Calculated properties

| formula | space group | theory | computed band gap [eV] |
|---|---|---|---|
| Sr2LaTaO6 | R-3 | DD-r²SCANH | 6.05 |